DFT results

Task: estimate the HSE06 result for CsRbHfF4Br2 (Cm) (1 + 1 superlattice) (remark: doubtful: it relaxed to a cell whose proportions differ from the given one's by over 8%).
Answer: formation energy -3.03 eV/atom

Q: What does PBEsol give for Ba2CaMgCd2Sb2As2 (Cm)?
A: The formation energy is -0.80 eV/atom.

Task: estimate the r2SCAN result for Fe2MnPt2Ni (P4mm) (remark: not the ground state).
Answer: formation energy -0.31 eV/atom

Task: estimate the r²SCAN+SOC result for rhombohedral AlZnAuCuSc₄ (R3m, No. 160) (1 + 1 superlattice) (remark: doubtful: it includes the strain energy of another functional's geometry).
Answer: formation energy -0.52 eV/atom

Q: What does PBEsol give for orthorhombic SnMgO₃ (Cmcm, No. 63)?
A: The onset of strong absorption (10 per μm) is 3.722 eV, the reflectance at 589 nm is 14.56 %, the refractive index at 589 nm is 2.233, the extinction coefficient at 589 nm is 0.039, the refractive index at 193 nm is 2.351 and the extinction coefficient at 193 nm is 0.640.

Q: What does SOGGA give for orthorhombic Nb₂SeS (Pmm2, No. 25) (2 + 2 superlattice)?
A: The calculated band gap is 0.00 eV.

Task: estimate the TM result for tetragonal InAlAg₂La (I4mm, No. 107) (3 + 3 superlattice).
Answer: volume 22.5 Å³/atom

Q: What does SCAN give for tetragonal Ag₂TiHf (P4mm, No. 99) (1 + 1 superlattice) (remark: doubtful: it includes the strain energy of another functional's geometry)?
A: The formation energy is -0.08 eV/atom.

Task: estimate the PBEsol result for monoclinic In₂Al₂CuNiCo₂ (Pm, No. 6) (2 + 2 superlattice).
Answer: mean distance from Al to its 8 nearest neighbours 2.521 Å and mean distance from In to its 8 nearest neighbours 2.687 Å

Task: estimate the LDA result for a nanosheet of SnZnO₃ (two layers, parallel, O over O) (remark: doubtful).
Answer: work function 5.58 eV

Task: estimate the CAM-B3LYP result for monoclinic Al₂SeSBr₂ (Pm, No. 6).
Answer: median energy of the optical transitions 11.48 eV

Q: What does r2SCAN give for orthorhombic PtNiNb (Pmmn, No. 59) (2 + 2 superlattice)?
A: The density of states within about 0.4 eV of the Fermi level is 0.658 states/eV per atom.

Q: What does TM give for monoclinic SnPb₃S₂Te₂ (Cm, No. 8)?
A: The median energy of the optical transitions is 2.432 eV.

Task: estimate the MACE-MPA-0 (machine-learned potential) result for monoclinic W₄TiHfN₂ (P2₁/m, No. 11) (2 + 2 superlattice).
Answer: volume 13.4 Å³/atom

Q: What does WC give for Fe2CoNi (Pmmm)?
A: The magnetic moment is 1.73 μB/atom.

Q: What does LDA give for Zr4Co4NiPd (Pmmm) (1 + 1 superlattice) (remark: doubtful: it includes the strain energy of another functional's geometry)?
A: The formation energy is -0.41 eV/atom.

Q: What does r2SCAN give for PrNi2In (Pmma)?
A: The density of states within about 0.4 eV of the Fermi level is 0.886 states/eV per atom, the spin polarisation near the Fermi level is 35.58 % and the largest spin moment on one atom is 2.045 μB.

Q: What does HSE06+D3(BJ) give for trigonal HfSeTe (P-3m1, No. 164)?
A: The calculated band gap is 0.30 eV.

Task: estimate the PBEsol result for tetragonal Ca₆SiGeO₂ (P4/mmm, No. 123) (2 + 2 superlattice).
Answer: volume 20.3 Å³/atom

Q: What does r2SCAN give for tetragonal Ga₂ZnCo₄Fe (P4/mmm, No. 123) (remark: doubtful)?
A: The volume is 11.5 Å³/atom.

Task: estimate the PET-OMat-S (machine-learned potential) result for orthorhombic AuRhSr₄ (Pmmn, No. 59) (2 + 2 superlattice).
Answer: volume 35.4 Å³/atom

Q: What does SCAN give for orthorhombic Ag₂Pd₂Rh₂ZrHf (Pmmm, No. 47) (1 + 1 superlattice)?
A: The reflectance at 589 nm is 59.72 %, the refractive index at 589 nm is 5.767, the extinction coefficient at 589 nm is 3.387, the refractive index at 193 nm is 1.176 and the extinction coefficient at 193 nm is 2.051.

Task: estimate the PBEsol+DMFT result for orthorhombic CoRhPtW (Ama2, No. 40) (1 + 1 superlattice).
Answer: largest lasting moment of a d shell in the paramagnet 0.417 μB, largest instantaneous moment of a d shell 1.525 μB and mass enhancement of the quasiparticles 1.411

Q: What does SevenNet-0 (machine-learned potential) give for orthorhombic FeVMnSi (Pmm2, No. 25) (4 + 4 superlattice)?
A: The volume is 11.4 Å³/atom.

Q: What does PBEsol give for tetragonal MoVTi₈ (P4/m, No. 83) (1 + 1 superlattice)?
A: The density of states within about 0.4 eV of the Fermi level is 1.712 states/eV per atom.

Q: What does PBEsol give for cubic BaPbO3 (Pm-3m)?
A: The formation energy is -1.75 eV/atom.

Task: estimate the r²SCAN+rVV10 result for a sheet of Ni3GeTe2 (two layers, turned 180°, Te over Ge).
Answer: work function 4.41 eV

Q: What does PBEsol give for monoclinic BiSc₃SbTe (P2/c, No. 13) (2 + 2 superlattice)?
A: The volume is 25.0 Å³/atom.

Q: What does PBEsol give for monoclinic MgCaPN₃ (Cm, No. 8) (1 + 1 superlattice)?
A: The calculated band gap is 2.82 eV.

Q: What does MVS give for orthorhombic SnGeSe₄ (P222₁, No. 17) (2 + 2 superlattice)?
A: The onset of strong absorption (10 per μm) is 2.921 eV, the reflectance at 589 nm is 20.85 %, the refractive index at 589 nm is 2.680, the extinction coefficient at 589 nm is 0.000, the refractive index at 193 nm is 1.957 and the extinction coefficient at 193 nm is 1.553.

Q: What does M06-SX give for hexagonal AuBaAs (P6₃/mmc, No. 194)?
A: The calculated band gap is 0.00 eV.

Task: estimate the HSE12s result for tetragonal SnIn (P4/nmm, No. 129) (2 + 2 superlattice).
Answer: density of states within about 0.4 eV of the Fermi level 0.434 states/eV per atom